Calculated properties

With PBE, we obtain for a 2D sheet of Si2Ge4As3P3 an E_mix (reference: Ge2AsP and Si2AsP sheets of the same type) of 1.230 meV atom⁻¹.
With PBE, we obtain for a sheet of Si5GeAs3P3 an E_mix (reference: Ge2AsP and Si2AsP sheets of the same type) of 4.195 meV atom⁻¹.
With HSEsol, we obtain for a 2D sheet of Si4Ge2As3P3 (remark: doubtful: it includes the strain energy of another functional's geometry) an E_mix (reference: Ge2AsP and Si2AsP sheets of the same type) of 8.587 meV atom⁻¹.